[r2SCAN] Sr3Au2Zn2P4 [P-3m1, No. 164]: mean Sr Bader volume = 18.4 Å3, mean Au Bader volume = 25.4 Å3, mean Zn Bader volume = 15.6 Å3, mean P Bader volume = 26.6 Å3
[r²SCAN+rVV10] ScPaTe4 [P2/m, No. 10]: Sc 3d electron count per atom (filled states) = 1.7, occupied Sc 3d band center relative to the valence band maximum = -1.68 eV, Pa 6d electron count per atom (filled states) = 2.9, Pa 5f electron count per atom (filled states) = 1.6, occupied Pa 5f band center relative to the valence band maximum = -0.95 eV, Te 5s electron count per atom (filled states) = 1.7
[r2SCAN] SrPd4In6 [I-42m, No. 121]: rigidity modulus = 31.9 GPa, modulus of elasticity = 84.7 GPa, Poisson's ratio ν = 0.33, theoretical density = 8.06 g/cm3, B = 82.7 GPa, universal anisotropy = 0.24
[r²SCAN+rVV10] CrAt2 [C2/m, No. 12]: ΔEf = -0.35 eV atom⁻¹
[r²SCAN+SOC] nickel dioxide [P63/mmc, No. 194]: VB spin splitting = 0.00 meV, spin-splitting coefficient αVB = 0.00 eV Å, conduction band spin-splitting energy = 0.00 meV, conduction-band spin-splitting constant α = 0.00 eV Å
[HSE06] InB3O6 [C2]: calculated electronic band gap = 5.27 eV
[r2SCAN] ErBi2O4I [P4/mmm, No. 123]: mean Er Bader volume = 12.4 Å3, mean Bi Bader volume = 20.3 Å3, mean O Bader volume = 13.3 Å3, mean I Bader volume = 39.8 Å3
[r2SCAN] Rh4Zn3Sb [I4/mmm]: ΔEf = -0.51 eV atom⁻¹
[r2SCAN] Sr2Rh3CuSb4 [P-4m2]: imaginary dielectric function ε2 (interband only) at 0.5 eV = 55, imaginary dielectric function ε2 (interband only) at 0.75 eV = 38, imaginary dielectric function ε2 (interband only) at 1 eV = 25, imaginary dielectric function ε2 (interband only) at 1.25 eV = 18, imaginary dielectric function ε2 (interband only) at 1.5 eV = 14, imaginary dielectric function ε2 (interband only) at 2 eV = 7.6
[r²SCAN+rVV10] Sr4InSnN2 [Amm2, No. 38]: imaginary dielectric function ε2 (interband only) at 0.5 eV = 29, imaginary dielectric function ε2 (interband only) at 0.75 eV = 12, imaginary dielectric function ε2 (interband only) at 1 eV = 10, imaginary dielectric function ε2 (interband only) at 1.25 eV = 7.9, imaginary dielectric function ε2 (interband only) at 1.5 eV = 6.6, imaginary dielectric function ε2 (interband only) at 2 eV = 7.1
[r²SCAN+rVV10] PrSmNBr3 [C2/m, No. 12]: ΔEf = -2.10 eV atom⁻¹
[r²SCAN+rVV10] Tl4Se2S [Cmcm, No. 63]: D(EF) = 0.045 per eV per atom
[r²SCAN+rVV10] CrTi4Te8 [C2/m, No. 12]: unsigned on-site spin magnetic moment (Cr, w/ SOC) = 3.49 μB, total spin moment (SOC included) = 6.13 μB per formula unit
[r2SCAN] HfZrSi4 [Amm2]: Drude plasma energy ħΩ_p = 3.81 eV, Fermi-surface rms average of vF = 6.62 ×10⁵ m/s, resistivity–mean free path product (ρλ) = 23.8 ×10⁻¹⁶ Ω m², minimum plasma frequency = 2.64 eV, ħω_p (max) = 4.48 eV, best-axis ρλ = 17.8 ×10⁻¹⁶ Ω m²
[r2SCAN] Ta2Nb5 [R-3m, No. 166]: calculated electronic band gap = 0.00 eV
[r²SCAN+rVV10] LaPdBi [P63/mmc, No. 194]: mean La Bader volume = 23.1 Å3, mean Pd Bader volume = 24.3 Å3, mean Bi Bader volume = 31.5 Å3
[r2SCAN] ScZr2Ru [Immm, No. 71]: stiffness coefficient c11 = 215 GPa, stiffness coefficient c12 = 51.2 GPa, stiffness coefficient c13 = 83.0 GPa, stiffness coefficient c22 = 182 GPa, stiffness coefficient c23 = 59.1 GPa, stiffness coefficient c33 = 194 GPa
[r²SCAN+rVV10] C11H15BF2 [P-1, No. 2]: m*_DOS (electrons) = 4.8 mₑ, Nc at 300 K = 2.6e+20 cm⁻³, gap to the next-higher conduction band = 0.09 eV, hole mass = 1.6 mₑ, DOS effective mass m*_DOS (holes) = 3.0 mₑ, 300 K effective density of valence-band states NV = 1.3e+20 cm⁻³
[r²SCAN+U+rVV10] K2MoO3(C2O4)·H2O [P21/c, No. 14]: C 2p electron count per atom (filled states) = 1.9, occupied C 2p band center relative to the valence band maximum = -6.07 eV, O 2p electron count per atom (filled states) = 4.8, occupied O 2p band center relative to the valence band maximum = -2.64 eV
[r2SCAN] CaLa3Zn2 [Pmc21, No. 26]: ΔEf = -0.22 eV atom⁻¹
[r²SCAN+rVV10] Nb3Te4 [P63/m, No. 176]: stiffness coefficient c11 = 99.0 GPa, stiffness coefficient c12 = 37.5 GPa, stiffness coefficient c13 = 49.1 GPa, stiffness coefficient c33 = 140 GPa, stiffness coefficient c44 = 58.5 GPa
[r²SCAN+rVV10] Y4IrTe2Se [P2/m, No. 10]: Te 5p electron count per atom (filled states) = 4.6, band center ε_5p − EF of occupied Te states = -3.73 eV, Se 4p electron count per atom (filled states) = 4.7, band center ε_4p − EF of occupied Se states = -4.76 eV
[r2SCAN] La2PdSi3 [Imm2]: dNN(Si–Si) = 2.37 Å, dNN(Pd–Si) = 2.41 Å, dNN(La–Si) = 3.20 Å, dNN(La–Pd) = 3.21 Å
[r2SCAN] Y5Cu2Au [I4/mcm, No. 140]: total spin moment (SOC included) = 1.49 μB per formula unit
[r2SCAN] AgSe3 [I4/mmm]: position of the reflectivity dip = 490 nm, R at the reflectance dip = 72 %
[r2SCAN] KVO2(IO3)2·H2O [P212121, No. 19]: K 3p electron count per atom (filled states) = 6.0, occupied K 3p band center relative to the valence band maximum = -10.72 eV, V 3d electron count per atom (filled states) = 3.0, occupied V 3d band center relative to the valence band maximum = -2.70 eV, H 1s electron count per atom (filled states) = 0.4, occupied H 1s band center relative to the valence band maximum = -6.67 eV
[r2SCAN] MnPt5 [C2/m, No. 12]: stiffness coefficient c44 = 65.3 GPa, stiffness coefficient c55 = 82.8 GPa, stiffness coefficient c66 = 82.4 GPa, stiffness coefficient c15 = 23.2 GPa, stiffness coefficient c25 = -24.2 GPa, stiffness coefficient c35 = 10.1 GPa
[r2SCAN] Ni3AuN [Pmmm]: perceptual lightness L* = 77, color coordinate a* = 2, CIELAB b* (+ yellow, − blue) = 4, CIELAB chroma C* = 5
[HSE06] Tl2PaI4Br2 [C2/m, No. 12]: calculated minimum vertical gap between the valence and conduction bands = 2.94 eV
[r2SCAN] Ag3SiF8 [C222, No. 21] (remark: elastically unstable): theoretical density = 4.27 g/cm3
[r2SCAN] KAu4Sn2 [I-4c2, No. 120]: Vzz(K) = 3.52 ×10²¹ V/m², η of the EFG at K = 0.37, absolute value of the nuclear quadrupole coupling constant of potassium = 5.13 MHz, highest nuclear quadrupole resonance frequency of potassium = 2.62 MHz, Vzz(Sn) = -17.7 ×10²¹ V/m², η of the EFG at Sn = 0.18
[r2SCAN] ordered Sr0.5Ca0.5Cu5 [Pmmm, No. 47]: dNN(Cu–Cu) = 2.46 Å, dNN(Ca–Cu) = 2.90 Å, dNN(Sr–Cu) = 2.99 Å